Calculated properties

## substitutional phosphorus on an hafnium site in a-Hf₄₁Si₁₁N₄₈, averaged over sites
r2SCAN meta-GGA results
remark: not checked against measurements; a learned potential made the glass; other atoms move most in some hops; sites were chosen for an easy hop of the host's atom
barrier to hop into a neighbouring Hf vacancy: 1.52 eV